DFT results

| formula | space group | functional | remark | formation energy [eV per atom] |
|---|---|---|---|---|
| HfNbSi4 | F222 | DFT (PBE) | - | -0.53 |
| SrCaTi2O6 | Imm2 | DFT-LDA | - | -3.59 |
| GeSnO2 | P4mm | SevenNet-l3i5 (machine-learned potential) | doubtful: it includes the strain energy of another functional's geometry | -1.13 |
| LaScTa2S8 | Cm | PET-OMat-S (machine-learned potential) | - | -1.25 |
| Rb2PtI6 | Fm-3m | r2SCAN meta-GGA | - | -1.08 |
| Ni2BiAsO6 | Cmcm | PBE+U | - | -1.52 |
| PbZnS2 | P-6m2 | r2SCAN+rVV10 | doubtful: it includes the strain energy of another functional's geometry | -0.58 |
| Pd3Ni3GeSi2 | Pm | PET-OMat-S (machine-learned potential) | - | -0.53 |
| Sc3YN | Pm-3m | r2SCAN meta-GGA | - | -0.58 |
| V6FePt | Pm-3 | SevenNet-l3i5 (machine-learned potential) | - | -0.29 |
| MnFeP2 | Cm | AM05 | doubtful: it includes the strain energy of another functional's geometry | -0.74 |
| Sr7CaZr8O24 | Pm-3m | DFT (PBE) | - | -3.26 |
| In3GaTe4 | I422 | DFT (PBE) | doubtful: it includes the strain energy of another functional's geometry | -0.23 |
| InGa2SbBi2 | P3m1 | vdW-DF-cx | - | 0.01 |
| Pb5C4Ge | R3m | PET-OMAD-S (machine-learned potential) | doubtful: it includes the strain energy of another functional's geometry | 1.32 |
| Ta2Se8I | I422 | DFT (PBEsol) | doubtful: it includes the strain energy of another functional's geometry | -0.55 |
| Ni2Pd | P-6m2 | DFT (PBEsol) | - | 0.11 |
| LiGaSTe | P3m1 | DFT (PBE) | - | -0.58 |
| NbTa2C3 | P-3m1 | DFT (PBEsol) | - | -0.66 |
| Fe3Co2Ni | P-3m1 | MACE-MPA-0 (machine-learned potential) | - | -0.01 |
| B1 SnC | - | DFT (PBE) | - | 1.24 |
| LaScO3 | P3m1 | r2SCAN meta-GGA | - | -3.60 |
| Pb4C3Ge | Amm2 | SCAN | - | 1.30 |
| Y5Co5Ga | Cmcm | DFT (PBE) | - | -0.30 |